Computed values

Within PBEsol on HSE06 geometries, an Au substitutional on Al (Au_Al) in w-AlN (charge -1, spin 1/2, about C3v symmetry, nucleus: N with 4 Al at 1.88 to 1.91 Å, 4.78 Å from the atom with the most spin, mean of 3 alike) is found to have a ¹⁴N isotropic hyperfine coupling constant of 2.22 MHz, a ¹⁴N anisotropic hyperfine constant b (A∥ = a + 2b) of 0.93 MHz, a ¹⁴N quadrupole coupling constant e²qQ/h of -0.10 MHz and a local spin population from Voronoi analysis of 0.017 electrons.

A Mg substitutional on B (Mg_B) in hexagonal BN (at the measured lattice, charge +1, spin 1, about C3v symmetry, nucleus: N with 2 B at 1.43 Å and 1 Mg at 1.99 Å, with the most spin, mean of 3 alike) was studied in r2SCAN on HSE06 geometries (remark: in a test radical the isotropic part was over 25% off the all-electron value), where its ¹⁴N isotropic hyperfine coupling constant equals 29.0 MHz and its ¹⁴N anisotropic hyperfine constant b (A∥ = a + 2b) equals 13.8 MHz.

Within DD-PBE0 on HSE06 geometries, W on Ga's site in wurtzite GaN (P63mc) (charge +1, spin 1, about C3v symmetry, nucleus: N with 4 Ga at 1.94 to 1.95 Å, 4.99 Å from the atom with the most spin, mean of 3 alike) is found to have a ¹⁴N isotropic hyperfine coupling constant of 1.04 MHz, a ¹⁴N anisotropic hyperfine constant b (A∥ = a + 2b) of 0.13 MHz, a ¹⁴N quadrupole coupling constant e²qQ/h of 0.15 MHz and a local spin population from Voronoi analysis of 0.004 electrons.